| Formula | Symmetry | Case | Functional | Work function Φ [eV] |
|---|---|---|---|---|
| ordered ThSi0.5Ge0.5 | - | (010) film, thickness t ≈ 12 Å (ordered-cell indices) | DFT (PBEsol) | 3.45 |
| HfTaS2Te2 | P2/m | sheet, 1 layer | DFT (LDA) | 4.87 |
| VAuZn2 | P4/mmm | (110) surface, 5.8 Å film | DFT (PBEsol) | 4.64 |
| TiSi | Cmmm | (100) surface, 9.0 Å film | DFT (PBE) | 3.93 |
| ZrPtGe2 | #31 | (100) surface plane, slab thickness = 8.2 Å | PW91 | 3.96 |
| Zr3CN2 | #164 | (10-10) surface plane, slab thickness = 8.5 Å | RPBE | 3.46 |
| YbTlSSe | #160 | (11-20) surface plane, slab thickness = 6.3 Å | DFT (PBE) | 4.65 |
| ordered Sn0.5Ge0.5 | #12 | (100) surface plane, slab thickness = 16.1 Å | DFT (PBEsol) | 4.34 |